Calculated properties

Within r2SCAN, BeAlSiO₄(OH) (space group No. 14) is found to have an electronic permittivity of 2.74, an ionic permittivity of 3.78, a refractive index of 1.65, a birefringence of 0.019, a reflectance below the gap of 0.061 and an electronic polarisability of 6.83 Å³ per formula unit. In experiments on it, the refractive index is 1.655 (euclase, single crystal, at 589 nm, single value) and the size of the birefringence is 0.019 (euclase, single crystal, at 589 nm).